Simulation summary

* LuGa2 (#74), (001) facet, Lu termination above 2 Ga: r2SCAN meta-GGA surface energy 1.21 J/m2
* Ca2GaRuO6 (#14), (10-1) facet, 2 O termination above O: r2SCAN meta-GGA surface energy 1.44 J/m2
* Sr3Al4O9 (#2), (100) facet, O termination above Sr: r2SCAN meta-GGA surface energy 0.85 J/m2
* sarabauite (CaSb10O10S6), (001) facet, O termination above S: r2SCAN meta-GGA surface energy 0.42 J/m2
* ScZr3N (#221), (111) facet, half a layer of N termination above ScZr3: r2SCAN meta-GGA surface energy 1.72 J/m2
* BaAg2O2 (#141), (001) facet, half a layer of Ag termination above O: r2SCAN meta-GGA surface energy 0.86 J/m2
* CuMnVO4 (#63), (100) facet, half a layer of O termination above CuMnVO2, 2 O and CuMnVO2: r2SCAN+U surface energy 0.65 J/m2
* Co2NbSn (#225), (111) facet, half a layer of Nb termination above Co: r2SCAN meta-GGA surface energy 2.23 J/m2
* MnTa2Se6 (C2/m), (40-1) surface, ending in Se over Ta: r2SCAN+rVV10 surface energy 0.31 J/m2
* alpha-cristobalite GaPO4, (001) facet, half a layer of Ga termination above O: r2SCAN meta-GGA surface energy 1.34 J/m2
* Au2Sb3Xe2F19 (#2), (11-1) facet, F termination above F and F: r2SCAN+rVV10 surface energy 0.17 J/m2
* BaTi2O5 (C2/m), (001) surface, ending in half a plane of Ba over O: r2SCAN meta-GGA surface energy 0.77 J/m2